Simulation summary

At the ωB97X-D3(BJ) level, gaseous CuCl(vtms)⁺ (doublet, rearranged, cation of: chloro(vinyltrimethylsilane)copper) shows a Hirshfeld charge of the copper atom of 0.61 e, a Hirshfeld charge of the chlorine atom of -0.19 e, a Hirshfeld spin population ρ_spin(Cu) of 0.47 and a Hirshfeld spin population ρ_spin(Cl) of 0.33.
According to ωB97X-D3(BJ), gaseous CuCl(OH2)⁺ (doublet, cation of: aquachlorocopper) has a Hirshfeld charge of the copper atom of 0.67 e, a Hirshfeld charge of the chlorine atom of 0.05 e, a Hirshfeld charge on the aqua ligand of 0.29 e, a Hirshfeld spin population ρ_spin(Cu) of 0.39, a Hirshfeld spin population ρ_spin(Cl) of 0.59 and a Hirshfeld spin population on the aqua ligand of 0.02.